Relaxed structures from a DFT study of RuO4 adsorbed on fluorinated rutile SnO2(110), with 4.7 terminal F and 4.7 bridging F per nm²

They can include metastable forms and reference structures, such as a clean host or a free molecule. Learned potentials proposed many of the starting structures, and made any amorphous part.

A slab (F24O88RuSn48), relaxed in r2SCAN+rVV10 with the first 78 atoms held:
161
Lattice="11.7086 0 0 4.0184 10.9974 0 0 0 31" pbc="T T F"
F 2.622 1.834 5.001
F 5.241 3.667 5.001
F 7.865 5.499 5.001
F 10.487 7.33 5.001
F 13.108 9.16 5.001
F 4.019 10.996 5
F 7.162 0.92 5.77
F 9.783 2.751 5.77
F 12.404 4.586 5.769
F 3.317 6.419 5.77
F 5.939 8.251 5.77
F 8.559 10.085 5.769
Sn 11.705 0.003 6.897
Sn 2.618 1.837 6.897
Sn 5.239 3.67 6.898
Sn 7.86 5.502 6.898
Sn 10.481 7.336 6.897
Sn 13.102 9.168 6.897
O 9.626 0.186 7.003
O 4.697 1.655 7.011
O 12.247 2.019 7.004
O 7.318 3.487 7.01
O 3.159 3.853 7.006
O 9.939 5.321 7.011
O 5.781 5.686 7.006
O 12.559 7.154 7.012
O 8.402 7.519 7.005
O 3.473 8.987 7.01
O 11.023 9.352 7.005
O 6.094 10.82 7.011
Sn 5.851 0.004 7.1
Sn 8.472 1.837 7.101
Sn 11.093 3.67 7.098
Sn 13.714 5.503 7.1
Sn 4.627 7.336 7.1
Sn 7.248 9.169 7.099
O 7.161 0.921 8.353
O 9.782 2.755 8.352
O 12.402 4.587 8.352
O 3.316 6.42 8.352
O 5.937 8.254 8.352
O 8.558 10.087 8.352
O 11.704 0.006 8.982
O 2.617 1.838 8.983
O 5.239 3.671 8.984
O 7.86 5.503 8.984
O 10.481 7.336 8.983
O 13.102 9.17 8.983
Sn 1.308 0.92 10.277
Sn 3.929 2.753 10.277
Sn 6.55 4.586 10.278
Sn 9.171 6.419 10.278
Sn 11.792 8.252 10.277
Sn 14.413 10.085 10.277
O 9.217 0.771 10.363
Sn 7.162 0.921 10.416
O 5.106 1.071 10.364
O 11.839 2.604 10.364
Sn 9.783 2.753 10.415
O 7.727 2.903 10.363
O 2.751 4.437 10.364
Sn 12.404 4.586 10.414
O 10.348 4.736 10.364
O 5.373 6.27 10.362
Sn 3.317 6.42 10.415
O 12.969 6.569 10.362
O 7.994 8.103 10.363
Sn 5.938 8.252 10.415
O 3.882 8.402 10.363
O 10.614 9.936 10.362
Sn 8.559 10.085 10.415
O 6.503 10.235 10.362
O 11.706 0.004 11.594
O 2.618 1.837 11.595
O 5.239 3.671 11.595
O 7.86 5.504 11.595
O 10.482 7.336 11.595
O 13.102 9.169 11.594
O 7.164 0.918 12.453
O 9.786 2.752 12.453
O 12.405 4.585 12.453
O 3.318 6.418 12.453
O 5.94 8.251 12.454
O 8.559 10.082 12.453
Sn 11.707 0.003 13.632
Sn 2.619 1.836 13.633
Sn 5.24 3.669 13.635
Sn 7.861 5.502 13.633
Sn 10.483 7.334 13.632
Sn 13.104 9.168 13.631
O 9.651 0.153 13.686
O 4.675 1.686 13.68
O 12.271 1.986 13.689
O 7.296 3.519 13.679
O 3.184 3.818 13.688
O 9.917 5.353 13.681
O 5.805 5.652 13.688
O 12.538 7.186 13.682
O 8.426 7.484 13.689
O 3.45 9.019 13.681
O 11.047 9.317 13.687
O 6.072 10.852 13.681
Sn 5.851 0.003 13.768
Sn 8.474 1.837 13.768
Sn 11.094 3.67 13.772
Sn 13.715 5.502 13.77
Sn 4.628 7.335 13.771
Sn 7.249 9.168 13.773
O 7.16 0.924 15.06
O 9.778 2.757 15.066
O 12.401 4.59 15.065
O 3.316 6.421 15.064
O 5.935 8.257 15.065
O 8.558 10.091 15.066
O 2.627 1.827 15.695
O 5.248 3.658 15.698
O 7.867 5.492 15.695
O 10.488 7.329 15.694
O 13.107 9.163 15.694
O 4.02 10.994 15.694
Sn 1.308 0.918 16.946
Sn 9.173 6.418 16.946
Sn 11.796 8.248 16.947
Sn 14.416 10.08 16.946
O 9.242 0.734 17.029
O 11.862 2.569 17.03
Sn 3.928 2.749 16.954
O 2.772 4.4 17.029
Sn 6.554 4.585 16.954
O 5.4 6.238 17.03
O 12.95 6.599 17.049
O 8.019 8.069 17.03
O 3.86 8.43 17.049
O 10.642 9.9 17.029
Sn 7.167 0.913 17.138
O 5.091 1.102 17.06
O 7.702 2.928 17.061
O 10.325 4.765 17.052
Sn 3.321 6.413 17.15
O 6.484 10.266 17.052
Sn 9.785 2.75 17.154
Sn 12.406 4.583 17.151
Sn 5.941 8.25 17.151
Sn 8.562 10.082 17.154
F 11.704 0.004 18.276
F 2.607 1.838 18.274
F 5.208 3.714 18.262
F 7.864 5.514 18.274
F 10.483 7.338 18.276
F 13.102 9.17 18.277
F 7.204 0.861 19.046
F 12.411 4.574 19.048
F 3.332 6.397 19.047
F 5.947 8.242 19.049
F 9.806 2.713 19.051
F 8.589 10.049 19.051
O 4.807 1.881 20.287
O 7.072 3.464 20.282
Ru 6.104 2.441 21.212
O 7.001 1.16 21.819
O 5.493 3.319 22.506

A slab (F24O88RuSn48), relaxed in r2SCAN+rVV10 with the first 78 atoms held:
161
Lattice="11.7086 0 0 4.0184 10.9974 0 0 0 31" pbc="T T F"
F 2.622 1.834 5.001
F 5.241 3.667 5.001
F 7.865 5.499 5.001
F 10.487 7.33 5.001
F 13.108 9.16 5.001
F 4.019 10.996 5
F 7.162 0.92 5.77
F 9.783 2.751 5.77
F 12.404 4.586 5.769
F 3.317 6.419 5.77
F 5.939 8.251 5.77
F 8.559 10.085 5.769
Sn 11.705 0.003 6.897
Sn 2.618 1.837 6.897
Sn 5.239 3.67 6.898
Sn 7.86 5.502 6.898
Sn 10.481 7.336 6.897
Sn 13.102 9.168 6.897
O 9.626 0.186 7.003
O 4.697 1.655 7.011
O 12.247 2.019 7.004
O 7.318 3.487 7.01
O 3.159 3.853 7.006
O 9.939 5.321 7.011
O 5.781 5.686 7.006
O 12.559 7.154 7.012
O 8.402 7.519 7.005
O 3.473 8.987 7.01
O 11.023 9.352 7.005
O 6.094 10.82 7.011
Sn 5.851 0.004 7.1
Sn 8.472 1.837 7.101
Sn 11.093 3.67 7.098
Sn 13.714 5.503 7.1
Sn 4.627 7.336 7.1
Sn 7.248 9.169 7.099
O 7.161 0.921 8.353
O 9.782 2.755 8.352
O 12.402 4.587 8.352
O 3.316 6.42 8.352
O 5.937 8.254 8.352
O 8.558 10.087 8.352
O 11.704 0.006 8.982
O 2.617 1.838 8.983
O 5.239 3.671 8.984
O 7.86 5.503 8.984
O 10.481 7.336 8.983
O 13.102 9.17 8.983
Sn 1.308 0.92 10.277
Sn 3.929 2.753 10.277
Sn 6.55 4.586 10.278
Sn 9.171 6.419 10.278
Sn 11.792 8.252 10.277
Sn 14.413 10.085 10.277
O 9.217 0.771 10.363
Sn 7.162 0.921 10.416
O 5.106 1.071 10.364
O 11.839 2.604 10.364
Sn 9.783 2.753 10.415
O 7.727 2.903 10.363
O 2.751 4.437 10.364
Sn 12.404 4.586 10.414
O 10.348 4.736 10.364
O 5.373 6.27 10.362
Sn 3.317 6.42 10.415
O 12.969 6.569 10.362
O 7.994 8.103 10.363
Sn 5.938 8.252 10.415
O 3.882 8.402 10.363
O 10.614 9.936 10.362
Sn 8.559 10.085 10.415
O 6.503 10.235 10.362
O 11.706 0.004 11.594
O 2.618 1.837 11.595
O 5.239 3.671 11.595
O 7.86 5.504 11.595
O 10.482 7.336 11.595
O 13.102 9.169 11.594
O 7.161 0.924 12.454
O 9.781 2.755 12.454
O 12.403 4.588 12.453
O 3.316 6.422 12.454
O 5.935 8.254 12.453
O 8.557 10.088 12.452
Sn 11.704 0.006 13.632
Sn 2.617 1.839 13.632
Sn 5.238 3.672 13.632
Sn 7.86 5.505 13.633
Sn 10.48 7.338 13.635
Sn 13.101 9.17 13.632
O 9.649 0.155 13.681
O 4.673 1.689 13.687
O 12.27 1.988 13.682
O 7.294 3.522 13.689
O 3.182 3.821 13.682
O 9.915 5.355 13.688
O 5.804 5.654 13.682
O 12.537 7.188 13.688
O 8.424 7.487 13.68
O 3.449 9.021 13.689
O 11.046 9.32 13.679
O 6.07 10.853 13.687
Sn 5.851 0.006 13.768
Sn 8.472 1.838 13.773
Sn 11.093 3.671 13.77
Sn 13.714 5.504 13.77
Sn 4.627 7.337 13.773
Sn 7.247 9.169 13.768
O 7.163 0.915 15.067
O 9.785 2.75 15.065
O 12.405 4.585 15.064
O 3.32 6.416 15.065
O 5.942 8.249 15.066
O 8.561 10.082 15.06
O 11.7 0.013 15.694
O 2.614 1.843 15.694
O 5.233 3.677 15.694
O 7.854 5.514 15.695
O 10.473 7.348 15.698
O 13.094 9.179 15.695
Sn 1.304 0.926 16.947
Sn 3.925 2.758 16.947
Sn 6.547 4.588 16.946
Sn 14.412 10.088 16.946
O 5.079 1.106 17.03
O 11.86 2.576 17.049
O 7.702 2.937 17.03
O 2.771 4.407 17.049
O 10.32 4.768 17.03
Sn 9.166 6.421 16.954
O 12.949 6.606 17.029
Sn 11.792 8.257 16.953
O 3.858 8.438 17.03
O 6.478 10.272 17.029
O 9.237 0.74 17.052
Sn 12.399 4.593 17.149
O 5.395 6.242 17.052
O 8.018 8.078 17.061
O 10.629 9.904 17.061
Sn 8.553 10.093 17.138
Sn 7.159 0.924 17.154
Sn 9.78 2.757 17.151
Sn 3.315 6.423 17.151
Sn 5.936 8.256 17.154
F 11.707 0.005 18.276
F 2.618 1.837 18.277
F 5.238 3.669 18.276
F 7.857 5.492 18.274
F 10.512 7.292 18.262
F 13.114 9.168 18.274
F 9.774 2.764 19.049
F 12.388 4.609 19.047
F 3.31 6.432 19.048
F 8.517 10.145 19.046
F 7.131 0.957 19.051
F 5.914 8.293 19.051
O 8.649 7.541 20.282
O 10.913 9.125 20.286
Ru 9.618 8.564 21.211
O 8.72 9.845 21.819
O 10.23 7.687 22.506

A slab (F24O88RuSn48), relaxed in r2SCAN+rVV10 with the first 78 atoms held:
161
Lattice="11.7086 0 0 4.0184 10.9974 0 0 0 31" pbc="T T F"
F 2.622 1.834 5.001
F 5.241 3.667 5.001
F 7.865 5.499 5.001
F 10.487 7.33 5.001
F 13.108 9.16 5.001
F 4.019 10.996 5
F 7.162 0.92 5.77
F 9.783 2.751 5.77
F 12.404 4.586 5.769
F 3.317 6.419 5.77
F 5.939 8.251 5.77
F 8.559 10.085 5.769
Sn 11.705 0.003 6.897
Sn 2.618 1.837 6.897
Sn 5.239 3.67 6.898
Sn 7.86 5.502 6.898
Sn 10.481 7.336 6.897
Sn 13.102 9.168 6.897
O 9.626 0.186 7.003
O 4.697 1.655 7.011
O 12.247 2.019 7.004
O 7.318 3.487 7.01
O 3.159 3.853 7.006
O 9.939 5.321 7.011
O 5.781 5.686 7.006
O 12.559 7.154 7.012
O 8.402 7.519 7.005
O 3.473 8.987 7.01
O 11.023 9.352 7.005
O 6.094 10.82 7.011
Sn 5.851 0.004 7.1
Sn 8.472 1.837 7.101
Sn 11.093 3.67 7.098
Sn 13.714 5.503 7.1
Sn 4.627 7.336 7.1
Sn 7.248 9.169 7.099
O 7.161 0.921 8.353
O 9.782 2.755 8.352
O 12.402 4.587 8.352
O 3.316 6.42 8.352
O 5.937 8.254 8.352
O 8.558 10.087 8.352
O 11.704 0.006 8.982
O 2.617 1.838 8.983
O 5.239 3.671 8.984
O 7.86 5.503 8.984
O 10.481 7.336 8.983
O 13.102 9.17 8.983
Sn 1.308 0.92 10.277
Sn 3.929 2.753 10.277
Sn 6.55 4.586 10.278
Sn 9.171 6.419 10.278
Sn 11.792 8.252 10.277
Sn 14.413 10.085 10.277
O 9.217 0.771 10.363
Sn 7.162 0.921 10.416
O 5.106 1.071 10.364
O 11.839 2.604 10.364
Sn 9.783 2.753 10.415
O 7.727 2.903 10.363
O 2.751 4.437 10.364
Sn 12.404 4.586 10.414
O 10.348 4.736 10.364
O 5.373 6.27 10.362
Sn 3.317 6.42 10.415
O 12.969 6.569 10.362
O 7.994 8.103 10.363
Sn 5.938 8.252 10.415
O 3.882 8.402 10.363
O 10.614 9.936 10.362
Sn 8.559 10.085 10.415
O 6.503 10.235 10.362
O 11.706 0.004 11.594
O 2.618 1.837 11.595
O 5.239 3.671 11.595
O 7.86 5.504 11.595
O 10.482 7.336 11.595
O 13.102 9.169 11.594
O 7.16 0.924 12.453
O 9.782 2.757 12.453
O 12.402 4.589 12.453
O 3.316 6.421 12.453
O 5.937 8.255 12.454
O 8.556 10.087 12.453
Sn 11.704 0.005 13.632
Sn 2.617 1.839 13.632
Sn 5.238 3.672 13.632
Sn 7.859 5.505 13.632
Sn 10.481 7.338 13.633
Sn 13.102 9.171 13.634
O 9.649 0.155 13.679
O 4.673 1.689 13.687
O 12.27 1.987 13.681
O 7.295 3.522 13.687
O 3.183 3.821 13.682
O 9.916 5.355 13.689
O 5.804 5.653 13.682
O 12.537 7.188 13.688
O 8.425 7.487 13.681
O 3.449 9.021 13.687
O 11.046 9.32 13.68
O 6.071 10.853 13.689
Sn 5.849 0.005 13.768
Sn 8.473 1.839 13.768
Sn 11.093 3.671 13.772
Sn 13.714 5.504 13.771
Sn 4.627 7.337 13.771
Sn 7.248 9.17 13.773
O 7.164 0.918 15.06
O 9.784 2.749 15.066
O 12.407 4.582 15.065
O 3.318 6.418 15.064
O 5.941 8.249 15.065
O 8.564 10.082 15.066
O 11.697 0.014 15.695
O 2.614 1.845 15.694
O 5.235 3.676 15.694
O 7.855 5.51 15.695
O 10.475 7.347 15.695
O 13.095 9.181 15.697
Sn 1.307 0.923 16.945
Sn 3.926 2.758 16.947
Sn 6.546 4.591 16.947
Sn 9.169 6.421 16.946
O 5.082 1.107 17.03
O 7.701 2.939 17.029
O 2.773 4.408 17.049
O 10.323 4.77 17.031
O 5.392 6.24 17.048
O 12.942 6.601 17.029
Sn 11.788 8.254 16.953
O 3.862 8.439 17.029
Sn 14.414 10.09 16.954
O 6.48 10.27 17.03
O 9.233 0.74 17.059
Sn 7.157 0.928 17.138
O 11.858 2.573 17.051
Sn 3.312 6.426 17.149
O 8.017 8.074 17.052
O 10.64 9.911 17.06
Sn 9.781 2.757 17.154
Sn 12.402 4.589 17.151
Sn 5.937 8.256 17.151
Sn 8.558 10.088 17.154
F 0.01 0.003 18.274
F 2.62 1.837 18.276
F 5.24 3.669 18.277
F 7.86 5.501 18.276
F 10.479 7.325 18.274
F 13.133 9.124 18.262
F 7.122 0.981 19.045
F 12.395 4.596 19.048
F 3.301 6.442 19.047
F 5.931 8.264 19.049
F 9.753 2.789 19.051
F 8.537 10.125 19.051
O 11.279 9.378 20.291
O 13.543 10.961 20.272
Ru 12.255 10.404 21.209
O 7.344 0.69 21.819
O 12.875 9.53 22.502
